Computed values

Calculations on Ag₆SnSb (silver tin antimonide) (Pmm2, No. 25) with r²SCAN yield a field gradient Vzz (Sn) of -1.62 ×10²¹ V/m², a field gradient's asymmetry (Sn) of 0.20, a field gradient Vzz (Sb) of -3.05 ×10²¹ V/m², a field gradient's asymmetry (Sb) of 0.11, a quadrupole coupling size (Sb) of 40.1 MHz and a highest NQR line (Sb) of 12.0 MHz.
Calculations on the La-Pd-Zn compound La₂Pd₆Zn (P3̄m1, No. 164) with r²SCAN yield a unscreened plasma energy of free electrons of 3.77 eV, a least unscreened plasma energy over polarisations of 3.10 eV, a lowest plasmon of 9.42 eV, a sunlight absorbed by an opaque piece of 48 %, a daylight through a 10 nm film of 22 % and a width of hyperbolic range of 0.00 eV.
With r²SCAN, we obtain for ScFe₄Ge₂ (scandium iron germanide) (P4₂/mnm, No. 136) a states at the Fermi level per eV per atom of its element (Sc 3d) of 0.71, a states at the Fermi level per eV per atom of its element (Fe 3d) of 0.74, a states at the Fermi level per eV per atom of its element (Ge 4s) of 0.013 and a states at the Fermi level per eV per atom of its element (Ge 4p) of 0.17.
Calculations on SbF3 (Ama2) with r2SCAN+rVV10 shifted to the HSE06 gap yield a refractive index at long wavelengths of 1.70, an electronic permittivity of 2.90, a refractive index at 589 nm of 1.73, a birefringence at long wavelengths of 0.063, a birefringence at 589 nm of 0.071 and a Abbe number of 34. In experiments on it, the refractive index is 1.574 (at 589 nm, least principal value).
With r²SCAN, we obtain for the La-Ni-Sn compound La₃Ni₂Sn₂ (Immm, No. 71) a mean Bader charge (La) of 1.38 e, a mean Bader charge (Ni) of -0.80 e and a mean Bader charge (Sn) of -1.27 e.
With r²SCAN, we obtain for Fe5B6 (Cmmm) a permittivity at 633 nm (ε1) of 2.7 and a permittivity at 633 nm (ε2) of 17.
Calculations on the Ca-Ag-Bi compound Ca₃Ag₈Bi (R3m, No. 160) with r²SCAN yield a reflectance (450 nm) of 58 %, a reflectance (550 nm) of 60 %, a reflectance (633 nm) of 65 % and a reflectance (650 nm) of 66 %.
With r²SCAN, we obtain for CaInB₂O₆ (R3̄, No. 148) a volume of 11.6 Å³/atom.
Calculations on Ni4PdAu (F-43m) with r²SCAN yield an elastic constant (C11) of 274 GPa, an elastic constant (C12) of 155 GPa and an elastic constant (C44) of 87.3 GPa.
Calculations on C₁₈H₂₂CuN₄O₈ (P1̄, No. 2) with r2SCAN+rVV10 yield a volume of 8.6 Å³/atom.
Calculations on Hf₃Ni₃As₄ (hafnium nickel arsenide) (I4̄3d, No. 220) with r2SCAN shifted to the HSE06 gap yield a direct absorption at 589 nm of 50 per μm and an efficiency of an ideal solar cell 0.5 μm thick by direct absorption of 27.9 %.
Calculations on Mn₃Pd₂₀P₆ (manganese palladium phosphide) (Fm3̄m, No. 225) with r²SCAN yield a net magnetic moment of 0.16 μB/atom.